DFT results

ZrRh6In5 (Cmmm) | r2SCAN | ε_2^inter(0.5 eV) 33 | ε_2^inter(0.75 eV) 23 | ε_2^inter(1 eV) 26 | ε_2^inter(1.25 eV) 25 | ε_2^inter(1.5 eV) 20 | ε_2^inter(2 eV) 19
hafnium silicon selenide (P4/nmm) | r2SCAN | occupation n_5d per Hf atom 3.0 | occupation n_3p per Si atom 2.9 | occupation n_4p per Se atom 4.5 | normalized first moment of the occupied Se 4p projected density of states about E_F -3.87 eV
MnSn2F6 (C2/c) | r²SCAN+U+rVV10 | V_zz(Mn) -3.36 ×10²¹ V/m² | EFG asymmetry (Mn) 0.48 | unsigned quadrupole coupling constant (QCC) of Mn 26.8 MHz | highest pure quadrupole resonance frequency of manganese 7.72 MHz | V_zz(Sn) -15.7 ×10²¹ V/m² | EFG asymmetry (Sn) 0.57
Sr8V6O19 (C2) | r²SCAN+U | hole effective mass along [10−1] 1.4 mₑ | hole effective mass along [101] 1.9 mₑ
Na5VCl8 (Cmmm) | r²SCAN+U+rVV10 | magnetization 0.070 T
AgZnAl14 (Amm2) | r2SCAN | (ρλ)_max (worst transport axis) 9.59 ×10⁻¹⁶ Ω m²
Ca4Pd3Sb8 (P-4m2) | r²SCAN+rVV10 | occupation n_4d per Pd atom 9.4 | normalized first moment of the occupied Pd 4d projected density of states about E_F -3.55 eV | occupation n_5s per Sb atom 1.8 | normalized first moment of the occupied Sb 5s projected density of states about E_F -9.18 eV | occupation n_5p per Sb atom 3.7 | normalized first moment of the occupied Sb 5p projected density of states about E_F -2.57 eV
NpTiCl6 (C2/m) | r²SCAN+U+rVV10 | volume per atom 26.5 Å³/atom
YZrP (I4/mmm) | r2SCAN | Y local moment 0.14 μ_B | Zr local moment 0.04 μ_B
UTeI (Pmmn) | r²SCAN+rVV10 | energy above the convex hull 77 meV atom⁻¹ | cohesive energy per atom 4.42 eV/atom | volumetric mass density 6.62 g/cc | E_form (SOC) -1.040 eV/atom
BaRhSb (P21/c) | r²SCAN+rVV10 | ε_2^inter(3 eV) 9.3 | ε_2^inter(5 eV) 5.8
Zr4ZnSb (P4/mcc) | r2SCAN | average interband contribution to Im(ε) in the 800–2500 nm range 37